crystal & system & method & remark & ²H quadrupole coupling constant C_Q [MHz] & asymmetry parameter of the nuclear quadrupole interaction \\
\hline
amorphous Ga-Zn mixed oxide with a molar Ga-to-Zn ratio of 1:5 & H atom (of a hydroxyl; nearest O at 0.971 and 2.36 Å; its O has Ga at 1.91 Å (which has 4 O), Zn at 2.08 Å (4 O), Zn at 2.18 Å (5 O)) at interstitial H (charge -1; as a hydroxyl; nearest metals Ga at 2.4 Å, Zn at 2.6 Å, Zn at 2.7 Å, Zn at 2.8 Å and Zn at 2.8 Å) & r2SCAN & such values missed their lab check, which had only other elements; a learned potential made the glass; metals trap two of the electrons, and in HSE06 such forms are almost never as stable as charge +1; includes a lasting rearrangement of the glass & 0.282 & 0.07 \\